DFT results

compound  space group  method  mean Bader charge (La) [e]  mean Bader charge (Ge) [e]  mean Bader charge (As) [e]
tetragonal La₅Ge₂As  No. 140  r²SCAN  1.04  -1.66  -1.85